First-principles data

Compound; Symmetry; Functional; Remark; Result
Nb5MoC3B3; P3m1; r2SCAN; doubtful; shortest distance from B to its first shell of neighbours 2.044 Å
Fe2CoNiB4; Pm; PBEsol; -; "shortest distance from B to its first shell of neighbours 1.793 Å; longest distance from B to its first shell of neighbours 1.819 Å"